Crystal	Space group	Case	Method	Remark	γ_surf [J m⁻²]
SrCaRhGa (112̄0)	R3m	6.4 Å film	hybrid DFT (HSE06)	doubtful: it includes the strain energy of another functional's geometry	0.75
CaZn₃Ga (100)	I4mm	4.2 Å film	DFT (PBEsol)	-	1.04
Li₂TeS₃ (001)	P2₁/c	7.7 Å film	hybrid DFT (HSE06)	doubtful: it includes the strain energy of another functional's geometry	0.15
Hf2ZrNbN4	I-4m2	(100) surface, 4.5 Å film	DFT (r2SCAN)	-	1.49
BaPt₃ (101̄0)	R3̄m	3.9 Å film	DFT (r2SCAN)	-	1.24
MoRu₃Al₂ (110)	P4/mmm	8.4 Å film	DFT (PBEsol)	doubtful: this method may have relaxed the cell to another structure than the given one	2.72
TiAlNb₂C₄ (010)	C2/m	6.2 Å film	hybrid DFT (HSE06)	doubtful: it includes the strain energy of another functional's geometry	3.31
BiMnO3	Pnma	(001) surface, 10.8 Å film	PET-OMat-S (machine-learned potential)	-	0.69
YZr3	P63/mmc	(0001) surface, 5.2 Å film	PET-OMat-S (machine-learned potential)	-	1.11
Hf₂TiMoN₂ (010)	Amm2	14.9 Å film	optB88-vdW	doubtful: it includes the strain energy of another functional's geometry	2.66
Os2B3	P63/mmc	(10-10) surface, 7.6 Å film	PET-MAD-S 1.6 (machine-learned potential)	-	2.91
Y5PdCu4	P4/mmm	(101) surface, 10.1 Å film	PET-OMat-S (machine-learned potential)	-	1.14
ZrNiCuSi₂ (100)	I4̄m2	5.6 Å film	SevenNet-l3i5 (machine-learned potential)	-	1.73
Y3NiIn2Ga3	P-62m	(10-10) surface, 12.3 Å film	MACE-MPA-0 (machine-learned potential)	-	0.81
CrAsTe	P213	(001) surface, 9.4 Å film	DFT (r2SCAN)	doubtful: it includes the strain energy of another functional's geometry	0.73
Hf₃Zr₃GaSb₂ (101̄0)	P6̄2m	13.0 Å film	DFT (r2SCAN)	-	1.76
BiTeS (110)	C2/m	16.4 Å film	DFT (PBEsol)	-	0.33
AuAg₃ (010)	C2/m	4.3 Å film	r2SCAN+D3(BJ)	-	1.41
RbBeCl₃ (010)	Cmc2₁	20.6 Å film	DFT (r2SCAN)	-	0.11
ZrTaAlC	P63mc	(10-10) surface, 5.5 Å film	HSE12s	doubtful: it includes the strain energy of another functional's geometry	2.63
Nb₄NiInC₂ (112̄0)	P6̄m2	4.7 Å film	DFT (r2SCAN)	-	2.37
PtNi2	C2/m	(100) surface, 11.6 Å film	DFT (PBEsol)	-	2.56
V₄AgS₈ (001)	I4̄m2	4.8 Å film	r2SCAN+D3(BJ)	doubtful: the reference from which the result counts may be unsound	0.32
CaRhPtGa2	P4/nmm	(100) surface, 6.4 Å film	DFT (PBEsol)	-	1.33